Calculated properties

## KTlZrF6 (P-31c)
DFT-r2SCAN results
formation energy per atom: -3.38 eV/atom